Formula	System	Method	Calculated electronic band gap [eV]
W2MoS5Se	two-dimensional structure, uniaxial strain εxx = -0.5%, x ∥ shortest lattice vector	HSE06@PBE	2.32